First-principles data

compound	symmetry	theory	result
orthorhombic NbO(N2H6)F5·H2O	Pnma	r2SCAN+rVV10	quadrupole coupling size (Nb) 18.7 MHz; highest NQR line (Nb) 2.96 MHz
orthorhombic Au2MgSr2	Immm	DFT (r2SCAN)	quadrupole coupling size (Mg) 8.99 MHz; highest NQR line (Mg) 2.67 MHz
TiVIn2	P4/mmm	DFT (r2SCAN)	quadrupole coupling size (V) 1.14 MHz; highest NQR line (V) 0.244 MHz; field gradient Vzz (In) -11.7 ×10²¹ V/m²; field gradient's asymmetry (In) 0.00; quadrupole coupling size (In) 218 MHz; highest NQR line (In) 36.4 MHz
hexagonal Be4KSbO7	P6_3mc	DFT (r2SCAN)	quadrupole coupling size (Sb) 3.61 MHz; highest NQR line (Sb) 1.08 MHz
CsBO2	R-3c	DFT (r2SCAN)	quadrupole coupling size (B) 2.39 MHz; highest NQR line (B) 1.31 MHz
monoclinic Al2AuBa2	C2/c	DFT (r2SCAN)	quadrupole coupling size (Al) 6.76 MHz; highest NQR line (Al) 1.93 MHz
tetragonal PdMgLaSi2	I-4m2	DFT (r2SCAN)	quadrupole coupling size (Mg) 2.26 MHz; highest NQR line (Mg) 0.678 MHz; field gradient Vzz (Pd) -3.02 ×10²¹ V/m²; field gradient's asymmetry (Pd) 0.00; quadrupole coupling size (Pd) 48.1 MHz; highest NQR line (Pd) 14.4 MHz
tetragonal Ga5RuMg4	I4mm	DFT (r2SCAN)	quadrupole coupling size (Ru) 40.9 MHz; highest NQR line (Ru) 12.3 MHz